SrZnSn2O6 (R3)
functional: a calculation of effective masses (r2SCAN on HSE06's structure, without spin-orbit coupling)
hole effective mass in the lightest direction: 3.65 m_0
vertical energy spacing from the valence band edge to the next band below: 0.02 eV
smallest vertical gap to the next band up among states near the conduction band edge: 3.61 eV
minimum splitting between the top two valence bands near the VBM: 0.00 eV

SbSBr (Pnma, orthorhombic)
functional: a calculation of effective masses (r2SCAN on HSE06+D3's structure, without spin-orbit coupling)
hole effective mass in the lightest direction: 0.62 m_0
mh* along the heaviest direction: 1.29 m_0
vertical energy spacing from the valence band edge to the next band below: 0.39 eV
smallest vertical gap to the next band up among states near the conduction band edge: 0.00 eV
minimum splitting between the top two valence bands near the VBM: 0.23 eV

AlSbO4 (Pnc2, orthorhombic)
functional: a calculation of effective masses (r2SCAN on HSE06's structure, without spin-orbit coupling)
hole effective mass in the lightest direction: 1.51 m_0
mh* along the heaviest direction: 7.36 m_0
vertical energy spacing from the valence band edge to the next band below: 0.39 eV
smallest vertical gap to the next band up among states near the conduction band edge: 3.23 eV
minimum splitting between the top two valence bands near the VBM: 0.10 eV

Rb2HgO2 (I4/mmm, tetragonal)
functional: a calculation of effective masses (r2SCAN on HSE06's structure, without spin-orbit coupling)
hole effective mass in the lightest direction: 3.05 m_0
mh* along the heaviest direction: 8.30 m_0
vertical energy spacing from the valence band edge to the next band below: 0.00 eV
smallest vertical gap to the next band up among states near the conduction band edge: 1.66 eV
minimum splitting between the top two valence bands near the VBM: 0.00 eV

NaCa3Ag2Sb3 (Amm2)
functional: a calculation of effective masses (r2SCAN on HSE06's structure, without spin-orbit coupling)
hole effective mass in the lightest direction: 0.09 m_0
mh* along the heaviest direction: 0.77 m_0
vertical energy spacing from the valence band edge to the next band below: 0.31 eV
smallest vertical gap to the next band up among states near the conduction band edge: 0.45 eV
minimum splitting between the top two valence bands near the VBM: 0.25 eV
direction-averaged effective mass of electrons or holes, whichever is heavier (r2SCAN): 0.24 m_0

Sr2GaNbO6 (I4/m)
functional: a calculation of effective masses (r2SCAN on HSE06's structure, without spin-orbit coupling)
hole effective mass in the lightest direction: 1.16 m_0
mh* along the heaviest direction: 2.70 m_0
vertical energy spacing from the valence band edge to the next band below: 0.00 eV
smallest vertical gap to the next band up among states near the conduction band edge: 0.00 eV
minimum splitting between the top two valence bands near the VBM: 0.00 eV

Cs2O2 (Immm, orthorhombic)
functional: a calculation of effective masses (r2SCAN on HSE06's structure, without spin-orbit coupling)
hole effective mass in the lightest direction: 1.58 m_0
mh* along the heaviest direction: 2.88 m_0
vertical energy spacing from the valence band edge to the next band below: 0.67 eV
smallest vertical gap to the next band up among states near the conduction band edge: 0.44 eV
minimum splitting between the top two valence bands near the VBM: 0.52 eV

FeIn3O6 (Ia-3, cubic)
functional: r2SCAN+U
hole effective mass in the lightest direction: 4.84 m_0
mh* along the heaviest direction: 4.84 m_0
DOS effective mass md* for holes: 8.65 m_0
vertical energy spacing from the valence band edge to the next band below: 0.00 eV
minimum splitting between the top two valence bands near the VBM: 0.00 eV
depth of the highest opposite-spin valence state below the valence band maximum: 0.00 eV